amorphous SiO2 with 4.1 OH per nm², reaction O-H* + Hf(NMe2)4 → O-Hf(NMe2)3* + HNMe2 (Hf(NMe2)4 = tetrakis(dimethylamido)hafnium) at a full inhibitor layer of benzotriazole (bound by benzotriazole + OH* → C6H4N3* + H2O; 2.1 per nm²), less one molecule per cell,, 1.45 nm² cell; ωB97M-V//r²SCAN+rVV10 (remark: not checked against measurements; one patch of a glass that a learned potential made; the reference layer relaxed to a lower form; the slab has a lower form); transition-state energy relative to the separated reactants: -0.74 eV; surface reaction barrier starting from the adsorbed state: 0.35 eV; reaction energy before product desorption, relative to the separated reactants: -2.56 eV; ΔE_rxn (separated reactants → separated products): -1.61 eV